Simulation summary

## IrLa4SeS2 (space group P2/m, monoclinic), uniaxially strained by +1.2% along [001]
DFT-PBEsol results
atomic volume: 25.9 A^3/atom

## Zn2SSe (space group R3m, rhombohedral), at 3 gigapascals
PBEsol+D3 results
electron band mass: 0.14 m_0

## NiRuMoNb (space group F-43m, cubic)
DFT-HSE06 results
calculated energy band gap: 0.00 eV

## ErOF (space group R-3m)
rVV10 results
atomic volume: 13.3 A^3/atom

## La3Ni2N6 (space group I4/mmm), at 6 GPa
vdW-DF-C09 results
remark: doubtful: the average over energy may be far from the value at the Fermi level itself, and can even change the other way
density of electronic states g(E) within roughly 0.4 eV on either side of the Fermi level: 0.657 states/eV per atom

## RuTiSr2O6 (space group I4/mmm, tetragonal)
PBEsol+DMFT results
largest persistent d-electron local moment in the paramagnet: 1.526 Bohr magnetons
largest instantaneous d-shell moment m_inst: 1.978 Bohr magnetons

## HgPb3Se4 (space group P1, triclinic)
SCAN results
remark: doubtful: it includes the strain energy of another functional's geometry
formation enthalpy: -0.44 eV per atom

## Cd3PbS4 (space group Pm, monoclinic), ε_biax = +2.25% in the (001) plane
DFT-HSE06 results
calculated energy band gap: 1.61 eV

## Pb4CaBa (space group Pnma, orthorhombic), ε_biax = +1.5% in the (010) plane
DFT-HSE06 results
calculated energy band gap: 0.00 eV

## WTa6Si (space group Pm-3, cubic)
HSEsol results
remark: without LO-TO splitting
maximum zone-center phonon frequency (no LO-TO splitting): 244 1/cm

## Sc2TaCo (space group Imm2), +2% biaxial strain in the (010) plane, other dimensions held
DFT-r2SCAN results
mean nearest-neighbour distance: 2.629 Å
min. Co–1NN distance: 2.438 Å
longest Co–X distance (X = first-shell neighbor): 2.886 Å

## CuInSn2O6 (space group R3), -2% uniaxial strain along [11-20]
DFT-r2SCAN results
mean transverse strain ε_trans: 0.753 %

## AlCo3Nb2 (space group P4/mmm, tetragonal), ε_biax = +4.5% in the (110) plane
r2SCAN+rVV10 results
calculated energy band gap: 0.00 eV

## vacancy-ordered double perovskite SnCs2Br6
PBEsol+D3(BJ)-ATM+SOC results
calculated energy band gap: 0.96 eV

## Gd3CdO (space group R-3m, rhombohedral), uniaxially strained by -3% along [0001]
DFT-PBEsol results
mean transverse strain ε_trans: 0.835 %

## BiAuNi2 (space group F-43m, cubic)
MACE-MPA-0 (machine-learned potential) results
atomic volume: 17.2 A^3/atom

## Cs2GeCl3Br (space group I4mm)
DFT-PBEsol results
reciprocal of the direction-averaged inverse hole effective mass: 0.206 m_0

## VBiO3 (space group R3c, rhombohedral)
LAK results
magnetic moment: 0.40 Bohr magnetons per atom

## CdAl2Se4 (space group I-4), on the lattice of CdAl2S4
DFT-r2SCAN results
mean nearest-neighbour distance: 2.378 Å
mean distance between the selenium site and the 3 closest atoms: 2.426 Å

## C10H4F3NO2S (space group P2_1/c, monoclinic), at 2 gigapascals
optB88-vdW results
remark: doubtful
reciprocal of the direction-averaged inverse hole effective mass: 4.750 m_0

## SnAg3Sr4 (space group Pmm2, orthorhombic)
PET-OMat-S (machine-learned potential) results
formation enthalpy: -0.39 eV per atom

## Ru2PtNiAl4 (space group P4mm)
DFT-HSE06 results
remark: without LO-TO splitting
maximum zone-center phonon frequency (no LO-TO splitting): 407 1/cm

## TiLa3Sb5 (space group P6_3/mcm, hexagonal), uniaxially strained by -3% along [11-20]
MS-PBEl results
calculated energy band gap: 0.00 eV

## Zn3CrSe4 (space group P-43m, cubic), nonmagnetic calculation
WC results
density of electronic states g(E) within roughly 0.4 eV on either side of the Fermi level: 1.332 states/eV per atom